Computed values

| compound | symmetry | functional | result |
|---|---|---|---|
| InAl4GaN6 | Cm | DFT (r2SCAN) | average distance d_avg from Ga to the 4 nearest atoms 1.975 Å; average distance d_avg from Al to the 4 nearest atoms 1.893 Å |
| Li2Ga2S3Se | C2, monoclinic | DFT (r2SCAN) | average distance d_avg from Ga to the 4 nearest atoms 2.316 Å |
| Ga4TiO8 | C2/m, monoclinic | hybrid DFT (HSE06) | average distance d_avg from Ga to the 4 nearest atoms 1.902 Å |
| InAlGa2TeSe3 | Cm, monoclinic | r²SCAN+D3(BJ) | average distance d_avg from Ga to the 4 nearest atoms 2.528 Å; average distance d_avg from Al to the 4 nearest atoms 2.488 Å |